DFT results

the gas-phase ion-pair formation e⁻ + MgCp2(NH3) → MgCp2⁻ + NH3⁺ + e⁻ was studied in PBE0-D3(BJ)//ωB97X-D3(BJ) (remark: not checked against measurements), where its minimum energy thermochemically required for the reaction at 0 K equals 10.63 eV.
Within TASK on r2SCAN geometries, Zn2SnO4 (P4122) with Si on 25% of the Sn sites (3.1×10²¹ cm⁻³) (periodic array of neutral dopants, at the undoped r2SCAN lattice, no spin-orbit coupling) (remark: the same calculation in HSE06 missed its lab check; other states lie between the host-like edges) is found to have a computed E_g(doped) − E_g(undoped), taken between host-like band edges of 0.051 eV.
Within harmonic transition-state theory on optB88-vdW//rev-vdW-DF2, the reaction HfCp2(NH)Cl* → HfCp2(NH)* + Cl* on Hf/N-terminated HfN(100) (remark: the same calculation in rev-vdW-DF2 missed its lab check on barriers; an adsorbate's ring lies on the surface, and has nearly left its metal) is found to have a log₁₀(k_−1/s⁻¹), reverse step, per site with θ = 1 for each reacting adsorbate, T = 300 °C of 6.4.
A C atom (in a molecule with no bond to the surface; bonded to 3 H and C; one of 2 alike) of intact adsorbed AlMe2(OiPr) on Ru(0001), with a full layer of H in fcc hollows (coverage 0.99 per nm²) was studied in RPBE ΔSCF on r2SCAN+rVV10 geometries (remark: its lab check passed, but had no case like this; at best metastable, as a reacted form is lower), where its C 1s BE (vs. E_F, one-point calibration to experiment) equals 284.03 eV.
Within r2SCAN+rVV10, an unsupported 6-cation-layer (010) slab cleaved from ferroelectric o-HfO2 (Pca21) (c-polar, 2×1 surface cell (53 Å²), clean faces, 2 La_Hf + 1 V_O, in the middle of the film) (remark: not checked against measurements; includes the doped film's leaving its phase) is found to have a ΔE_sol(La) (hex. La2O3 in, monoclinic HfO2 out) of -0.424 eV per La.
A C atom (bonded to 4 F) of intact adsorbed CF4 on bare β-Si3N4(0001) (coverage 0.67 per nm²) was studied in PBEsol ΔSCF on r2SCAN+rVV10 geometries (remark: its lab check passed, but had no case like this; the surface is metastable, as it has a lower form; at best metastable, as a reacted form is lower; less sure, as electrons probably drifted into a level that the hole pulls down; functionals disagree widely), where its binding energy E_b of the carbon 1s level with respect to the vacuum level of the surface without adsorbates (calibrated to one measured line) equals 300.76 eV.
ZnEt2 adsorbed on clean IrO2(110) (not dissociated, surface concentration 0.83E14 cm-2) was studied in rev-vdW-DF2 (remark: the thin slab distorts; at best metastable, as a reacted form is lower in r2SCAN+rVV10), where its shortest H(adsorbate)-Ir(surface) bond length equals 1.83 Å.
the reaction Ni(Me-amd)2(g) + Al(CH3)3(g) → NiAl(s) + CH3NC(CH3)NCH2(g) + CH3CHNCH3(g) + 3/2 C2H4(g) + HCN(g) + 5/2 H2(g) (Me-amd: N,N'-dimethylacetamidinate) was studied in RPBE//rev-vdW-DF2 (remark: this method missed its lab check, putting depositions too far uphill), where its electronic reaction energy ΔE_r equals 1.96 eV, its Δ_rG at 200 °C, p_i = 1 bar for every gas equals -1.72 eV, its Δ_rG at 300 °C, p_i = 1 bar for every gas equals -2.35 eV and its Δ_rG at 400 °C, p_i = 1 bar for every gas equals -2.99 eV.
Within HISS, oxygen vacancy with 2 incorporated hydrogen atoms near the interface of amorphous Hf0.5Zr0.5O2 on amorphous SiO2 (1.2 Å deep in a-Hf0.5Zr0.5O2, measured from interface 1) (remark: one site in one model; shallow levels aren't counted; the passivant doesn't stay bonded at the defect; a nearby site is lower; a lower state of another sort isn't counted; its depth differs with its charge) is found to have a stable charge state q at E_F = E_V (amorphous Hf0.5Zr0.5O2) of 4 e and an equilibrium charge state at E_F = E_C in a-Hf0.5Zr0.5O2 of 2 e.
acetone adsorbed on Si(111), with one H on each top Si atom (not dissociated, surface concentration 0.87E14 cm-2) was studied in ωB97M-V//r2SCAN+rVV10 (remark: not checked against measurements; at best metastable, as a reacted form is lower in r2SCAN+rVV10), where its adsorbate binding energy E_b (more negative = stronger binding) equals -0.28 eV.
A C atom (in C9H22N3, which has no bond to the surface; bonded to 3 H and C; one of 4 alike) of reacted N,N'-diisopropyl-N'',N''-dimethylguanidine (turned into C9H22N3 (with H from the slab, with no bond to the surface)) on low-cristobalite SiO2 (101) facet terminated by single silanols at 4.9/nm² (adsorbate coverage of 0.61 per nm²) was studied in HSE06 ΔSCF on r2SCAN+rVV10 geometries (remark: not checked against measurements; other products may be lower), where its core-level C 1s binding-energy shift (relative to C bonded to 3 H and C in gaseous Hguan, a mean over 4 such atoms) equals 0.65 eV.
Within r2SCAN+rVV10//rev-vdW-DF2, the reaction Al(C2H5)3* → Al(C2H5)2* + C2H5* on Al/Rh-terminated RhAl(110) precovered with 3.0 CH2CHCH2 per nm² (cell cross-section 1.01 nm^2) (remark: the same calculation in rev-vdW-DF2 missed its lab check on clean surfaces' barriers; the barrier may be too high, as the path starts above the reactants' lowest state; no saddle was found on the path) is found to have a barrier along the proposed path, relative to the gas-phase reactant of -0.94 eV and a shift in the gas-referenced energy maximum of the proposed path relative to the clean surface of 0.90 eV.
F-doped amorphous Ga-Zn-O (one F_O, Ga:Zn = 1:1) (4-fold O site, pre-defect distances 1.85/1.89 Å to Ga and 2.12/2.25 Å to Zn) was studied in r2SCAN (remark: a learned potential made the glass; not checked against measurements; one site in one model), where its Fermi level, counted upwards from the conduction band minimum, at which the ion takes two electrons and parts into a neutral O vacancy and a distant ion (charge +1) equals 0.48 eV.
Within PBEsol on HSE06 geometries, Be on Al's site next to a vacancy of Al in wurtzite AlN (P63mc) (charge -1, spin 3/2, about Cs symmetry, nucleus: Al with 4 N at 1.85 to 1.90 Å, 3.79 Å from the atom with the most spin, mean of 2 alike) (remark: a state with opposed spins is lower; the ground state is unsure) is found to have a ²⁷Al C_Q of -3.64 MHz and a net spin within the atom's Voronoi cell of 0.003 electrons.
Within LC-ωPBE-D3(BJ)/SMD//B3LYP-D4, the aqueous oxidation of the Ge-Ge bond of Ge(OGeH3)(GeH3)2-GeH3 (a cluster model of germanium under its native oxide) by H2O2 (one-step oxidation pathway at c_etchant = 1 M, model with 3 additional explicit H₂O) (remark: this method missed its lab check; the change with temperature is unreliable; ωB97M-V's barriers for Ge and SiGe are far above those from measured etch rates) is found to have a log10 of the pseudo-first-order Eyring rate constant per bond in s⁻¹ at 80 °C and 1 mol/L etchant of -14.1.
Sb migration by the interstitial mechanism in NbN (P-6m2) was studied in PBEsol on r2SCAN geometries (remark: not checked against measurements; a lower path may be missing), where its migration barrier within the (001) plane equals 3.89 eV, its upper bound on the migration barrier for three-dimensional diffusion equals 4.15 eV, its solution energy at the highest saddle point, relative to bulk Sb equals 17.10 eV and its activation energy for migration as a true interstitial, with no stop on a host atom's site equals 2.41 eV.